Simulation summary

r2SCAN+rVV10 gives a (110)-oriented SrTiO3/SrZrO3 perovskite superlattice (1 cation planes alternating with 3, P21 cell under zero external stress) (remark: not checked against measurements) an average Sr bond length of 2.691 angstrom, a smallest nearest-neighbor distance around Sr of 2.499 angstrom, a Sr effective coordination number of 8.5, a largest strontium shift from the ideal position of 0.27 angstrom, an average Ti bond length of 1.940 angstrom and a smallest nearest-neighbor distance around Ti of 1.823 angstrom. r2SCAN+rVV10 predicts that a perovskite SrZrO3 supercell of 8 formula units with 1 Zr replaced by Sc and another 1 by Ta (most stable configuration found, cell and ions fully relaxed, P-1 symmetry) (remark: not checked against measurements) has an average Sr bond length of 2.679 angstrom, a smallest nearest-neighbor distance around Sr of 2.495 angstrom, a Sr effective coordination number of 8, a largest strontium shift from the ideal position of 0.21 angstrom, an average Zr bond length of 2.093 angstrom and a smallest nearest-neighbor distance around Zr of 2.069 angstrom. r2SCAN+rVV10 gives a perovskite SrHfO3 supercell of 8 formula units with 1 Hf replaced by Mg and another 1 by W (most stable configuration found, cell and ions fully relaxed, P-1 symmetry) (remark: not checked against measurements) an average Sr bond length of 2.698 angstrom, a smallest nearest-neighbor distance around Sr of 2.487 angstrom, a Sr effective coordination number of 8.6, a largest strontium shift from the ideal position of 0.22 angstrom, an average Hf bond length of 2.072 angstrom and a smallest nearest-neighbor distance around Hf of 2.042 angstrom. r2SCAN+rVV10 gives a (110)-oriented SrTiO3/SrHfO3 perovskite superlattice (1 cation planes alternating with 3, P21 cell under zero external stress) (remark: not checked against measurements) an average Sr bond length of 2.703 angstrom, a smallest nearest-neighbor distance around Sr of 2.506 angstrom, a Sr effective coordination number of 8.9, a largest strontium shift from the ideal position of 0.24 angstrom, an average Ti bond length of 1.943 angstrom and a smallest nearest-neighbor distance around Ti of 1.829 angstrom.